Task: estimate the r2SCAN+rVV10 result for a free-standing (011) slab of polar orthorhombic (Pca21) HfO2 with 8 cation layers (P ∥ c, 5 H2O(ads) per face, 37 Å² cell) (remark: not checked against measurements).
Answer: change from the bulk in the spacing between cation layers 7 and 8 (counted from the polarization's positive face) 0.7 %

Q: What does r2SCAN+rVV10 give for a freestanding (110)-oriented monoclinic Hf0.5Zr0.5O2 (P21/c) thin film with a thickness of 8 cation layers (Hf/Zr in alternate layers, double-sided adsorption, 3 H2O per side, cell area 38 Å²) (remark: not checked against measurements; sensitive to the arrangement of H)?
A: The change from the bulk in the spacing between cation layers 7 and 8 (counted from the face with the higher vacuum level) is 3.4 %.

Task: estimate the r2SCAN+rVV10 result for a free-standing (110) film of 10 cation layers cut from rock salt (Fm-3m) MgO (2×2 cell, with 3 H2O taken up on each face per 50 Å² cell) (remark: not checked against measurements; sensitive to the arrangement of H).
Answer: change from the bulk in the spacing between cation layers 7 and 8 (counted from the face with the higher vacuum level) 0.6 %, change from the bulk in the spacing between cation layers 8 and 9 (counted from the face with the higher vacuum level) -1.0 % and change from the bulk in the spacing between cation layers 9 and 10 (counted from the face with the higher vacuum level) 3.0 %

Task: estimate the r2SCAN+rVV10 result for a free-standing (011) slab of polar orthorhombic (Pca21) ZrO2 with 8 cation layers (c is the polar axis, 1 O per 38 Å² exchanged for Cl on each surface (2 Cl per O), faces assigned from the as-cleaved polarization) (remark: not checked against measurements; the film left that phase as it relaxed, and what it became depends on the search).
Answer: change from the bulk in the spacing between cation layers 7 and 8 (counted from the polarization's positive face) -14.9 %